Computed values

1. trigonal IrTiSc (P31m, trigonal), Mn_Ti, 1/9 substitution: r²SCAN energy of substitution 0.24 eV